When the neutral point defect V_Br (site 2 of 3) in BiSr4Br5 [C2/m] (30-atom cell) is calculated with r2SCAN meta-GGA, the calculated widest gap near the Fermi level is 0.670 eV and the calculated gap between filled and empty levels is 0.670 eV. We ran HSE06 hybrid DFT on Sc substituting for Zr in Tl2PbZrSe4 [C2/c] (1 in 4) (remark: doubtful: it includes the strain energy of another functional's geometry) and found that its substitution energy is 0.24 eV. We ran r2SCAN+D4 on the point defect Sb_Se (site 3 of 7) in Ga7InTeSe7 [P3m1] (1 in 21) (remark: doubtful: the moment doesn't fit the electron count, so bands are partly filled on this k-mesh) and found that its net spin moment of the cell is 0.562 μB and its largest spin moment on one atom is 0.108 μB. When a (10-10)-oriented AlGa5N3As3 surface [P31m] (10.7 Å film) is calculated with vdW-DF-cx, the electron affinity is 4.27 eV. We ran PET-MAD-S 1.6 (machine-learned potential) on Ru8Si9Ge3 [C2] (remark: doubtful: the cell and its end members may not have kept one structure) and found that its energy of mixing from Ru2Ge3 and Ru2Si3 in the P-4c2 structure is 17.89 meV/atom. We ran HSE06 hybrid DFT on CaGeO3 perovskite [Pnma] and found that its calculated widest gap near the Fermi level is 3.916 eV and its calculated gap between filled and empty levels is 3.916 eV. When a slab cut parallel to the (10-10) plane of TlYMg (about 13 Å thick) is calculated with r2SCAN+rVV10, the density of states within about 0.2 eV of the Fermi level is 0.570 states/eV per atom. When the point defect Si_O in ruthenium(IV) oxide [P42/mnm] (1 in 16) is calculated with BEEF-vdW, the density of states within about 0.4 eV of the Fermi level is 0.687 states/eV per atom.